DFT results

r2SCAN meta-GGA gives interstitial oxygen (O$_{i}$) diffusion in Cu-Al compound CuAl$_{2}$ (space group I4/mcm) (remark: not checked against measurements) a migration barrier for diffusion along [001] (without zero-point energy) of 1.38 eV and a migration barrier for diffusion along [001] (with zero-point energy) of 1.37 eV.
r2SCAN+rVV10 on rescaled r2SCAN geometries gives interstitial hydrogen (H$_{i}$) diffusion in titanium nitride (Ti$_{2}$N) (space group P4$_{2}$/mnm) (remark: not checked against measurements) a migration barrier for diffusion along [001] (without zero-point energy) of 0.07 eV and a migration barrier for diffusion along [001] (with zero-point energy from r2SCAN) of 0.01 eV.
PBEsol on rescaled r2SCAN geometries gives interstitial fluorine (F$_{i}$) diffusion in Ru (space group P6$_{3}$/mmc) (remark: not checked against measurements; reaching this path from the most stable site may cost more) a migration barrier for diffusion along [001] (without zero-point energy) of 0.47 eV and a migration barrier for diffusion along [001] (with zero-point energy from r2SCAN) of 0.46 eV.
r2SCAN+rVV10 on rescaled r2SCAN geometries gives O migration by the interstitial mechanism in Os (space group P63/mmc) (remark: the same calculation in r2SCAN missed its lab check on diffusivities; reaching this path from the most stable site may cost more) a migration barrier for diffusion along [001] (without zero-point energy) of 1.57 eV and a migration barrier for diffusion along [001] (with zero-point energy from r2SCAN) of 1.54 eV.